Computed values

compound, symmetry, case, theory, remark, substitution energy [eV]
In3GaAl2Sb6, P2, "Ge substituting for In (site 1 of 2), 1 in 6", LDA, doubtful: it includes the strain energy of another functional's geometry, 0.9
cubic Sr₂TaRuO₆, Fm-3m, "niobium substitutional on tantalum, substitution level 1/4", PET-OMat-S (machine-learned potential), -, 1.0
orthorhombic Rb₂LiAsO₄, Cmc2₁, "nitrogen substitutional on oxygen (site 3 of 3), substitution level 1/24", r2SCAN+rVV10, doubtful: the cell isn't fully relaxed, 5.0
B2 cobalt aluminide, -, "zinc substitutional on aluminum, substitution level 1/16", optB88-vdW, doubtful: it includes the strain energy of another functional's geometry, 1.1